First-principles data

At the Kwant, on bands from HSE06 with spin-orbit coupling level, GaInZnAs2S in Cm (donors: 5, acceptors: 5, bias: 0.3) shows a reverse tunneling current at VR = 0.3 V of 5.1 log₁₀ of A/cm², a zero-bias tunneling resistance of -5 log₁₀ of Ω cm² and a peak forward tunneling current density of 3.5 log₁₀ of A/cm².
According to Kwant, on bands from HSE06 with spin-orbit coupling, ordered In0.875Ga0.125Se in R3m (donors: 5, acceptors: 5, bias: 0.3) has a reverse tunneling current at VR = 0.3 V of 5.7 log₁₀ of A/cm², a zero-bias tunneling resistance of -5.6 log₁₀ of Ω cm² and a peak forward tunneling current density of 4.1 log₁₀ of A/cm².